First-principles data

* AlGa2N2P (No. 44): r²SCAN harmonic average of the effective mass of holes over crystal directions 0.445 m_e, median of the energy distribution of optical transitions 6.338 eV
* AsB4PSb2 (No. 38): GGA-PBEsol harmonic average of the effective mass of holes over crystal directions 0.232 m_e
* Al2Ge2H12N2 (No. 14): r2SCAN+rVV10 harmonic average of the effective mass of holes over crystal directions 1.478 m_e
* C6Cl6 (No. 14), under biaxial strain of +1% in the (100) plane, other dimensions fixed: HSE06+D3 (remark: doubtful) harmonic average of the effective mass of holes over crystal directions 3.657 m_e
* C6H3F3 (No. 15), at a pressure of 6 GPa: r2SCAN+D4 (remark: doubtful) harmonic average of the effective mass of holes over crystal directions 3.403 m_e
* O6SiSnZn2 (No. 146): LDA harmonic average of the effective mass of holes over crystal directions 2.485 m_e
* H6Rb2Si (No. 225), under biaxial strain of -3% in the (111) plane, other dimensions fixed: GGA-PBEsol (remark: doubtful: two programs disagree under PBEsol) harmonic average of the effective mass of holes over crystal directions 1.129 m_e
* lithium yttrium scandium sulfide Li2YScS4 (No. 10): LMBJ harmonic average of the effective mass of holes over crystal directions 0.954 m_e
* C46H26Br6N8O12 (P-1), at 3 GPa: SOGGA (remark: doubtful) harmonic average of the effective mass of holes over crystal directions 3.071 m_e
* BrFPb (No. 12): optB88-vdW harmonic average of the effective mass of holes over crystal directions 1.843 m_e
* In3S4SbTe2 (No. 8): r²SCAN (remark: doubtful) harmonic average of the effective mass of holes over crystal directions 1.078 m_e
* HfS3Se3Zr2 (No. 8), +0.8% isotropic strain within the (001) plane: r2SCAN+D3(BJ) harmonic average of the effective mass of holes over crystal directions 0.735 m_e, strain energy 1.393 meV per atom, half-trace of the in-plane stress tensor (compression negative) 1.221 GPa
* Al4GaNP4 (No. 44): GGA-PBEsol harmonic average of the effective mass of holes over crystal directions 0.437 m_e
* HfTiO4 (P-4m2): GGA-PBEsol (remark: doubtful) harmonic average of the effective mass of holes over crystal directions 1.134 m_e
* Li2S6Sc2Si (No. 9): LMBJ (remark: doubtful) harmonic average of the effective mass of holes over crystal directions 2.523 m_e
* GeMgO6Zn4 (No. 143), in the unit cell of MgCdZn4O6: r²SCAN (remark: doubtful: a control may not isolate what it is meant to, or may not be quite as described) harmonic average of the effective mass of holes over crystal directions 1.877 m_e